Calculated properties

rev-vdW-DF2 run on NH3 adsorbed on Ru(10-15) precovered with 1.2 dmpd per nm², 1.69 nm² cell, dmpd: 2,4-dimethylpentadienyl finished: shortest bond from adsorbate N to surface Ru = 2.19 Å, longest N-H bond length within the adsorbate = 1.03 Å
HSE06 on r2SCAN geometries run on amorphous indium zinc oxide with an atomic In:Zn ratio of 1:5, O atom (bonded to 4 Zn; 3.08 Å from the defect) at interstitial H (charge +1; as a hydroxyl; nearest metals Zn at 2.2 Å, Zn at 2.3 Å, Zn at 2.5 Å, Zn at 2.8 Å and Zn at 2.9 Å) (remark: such values missed their lab check; a learned potential made the glass) finished: quadrupole coupling C_Q of ¹⁷O = 1.35 MHz
LAK on r2SCAN+rVV10 geometries run on 2H-WSe2 (P63/mmc) with S on 6.25% of the Se sites (2.0×10²¹ cm⁻³), bulk layered crystal, periodic array of neutral dopants, at the undoped r2SCAN+rVV10 lattice, no spin-orbit coupling (remark: not checked against measurements) finished: band velocity relative to the undoped band's (corrected for the array's band folding, conduction band, at the level that one electron per dopant would reach) = 0.97, spectral weight kept by the unfolded band (conduction band, at the level that one electron per dopant would reach) = 96 %, share of the band on S (conduction band, at the level that one electron per dopant would reach) = 1.8 %, share of the band on the replaced atom before doping (conduction band, at the level that one electron per dopant would reach) = 2.3 %
ωB97M-V/SMD//B3LYP-D4 run on aq. reaction forming Si(OH)3(NH2) plus Si(OH)3(OOH) from H2O2 plus Si(OH)3(NHSi(OH)3), undissociated solutes at 1 mol L⁻¹ in pure water, no explicit solvent molecules (remark: checked against only a few measurements) finished: Gibbs energy of reaction at 25 °C = -17.6 kJ/mol, electronic energy of reaction = -5.4 kJ/mol
r2SCAN on HSE06 geometries run on diamond-cubic Ge (Fd-3m), interstitial Fe, at the measured lattice, charge +1, spin 3/2, about C3v symmetry, nucleus: Ge with 4 Ge at 2.45 to 2.53 Å and 1 Fe at 2.79 Å, 2.79 Å from the atom with the most spin, mean of 3 alike (remark: the isotropic part lacks core polarization) finished: isotropic ⁷³Ge hyperfine coupling a = -4.01 MHz, axial ⁷³Ge hyperfine coupling b (A∥ = a + 2b) = -0.51 MHz
rev-vdW-DF2 run on (CH3)3CNH2 adsorbed on the (111) face of rhodium already covered with 1.9 cyclopentadienyl ligands per square nanometer, in-plane cell area 1.57 nm² (remark: this method missed its lab check on clean surfaces; the clean surface's cell may differ in width) finished: change in adsorption energy from the clean surface (positive if weaker) = 0.19 eV
r2SCAN+rVV10 run on amorphous HfO2 surface bearing 6.7 OH groups per nm², reaction O-Hf(NEtMe)3* + H2O → O-Hf(NEtMe)2(OH)* + HNEtMe (co-reactant's ligand exchange; following O-H* + Hf(NEtMe)4 → O-Hf(NEtMe)3* + HNEtMe; the grafted Hf is bonded to two O and one OH of the surface), A = 1.19 nm² per surface cell (remark: not checked against measurements; one patch of a glass that a learned potential made; the reference surface relaxed to a lower form) finished: adsorption energy before reaction (negative if bound) = -0.84 eV, reaction energy (from the separated reactants to the separated products) = -0.45 eV, reaction energy (from the separated reactants to the separated products, at the best site found) = -0.61 eV, reaction energy (from the separated reactants to the adsorbed products, before desorption) = -1.19 eV, desorption energy of the gaseous product = 0.74 eV
LAK on r2SCAN geometries run on amorphous In-Ga-Zn-O (In:Ga:Zn = 1:3:2), O atom (bonded to 2 Ga and 1 Zn at 1.84 to 1.90 Å), pristine structure from quench run 8 (remark: such values missed their lab check; a learned potential made the glass) finished: quadrupole coupling C_Q of ¹⁷O = 5.47 MHz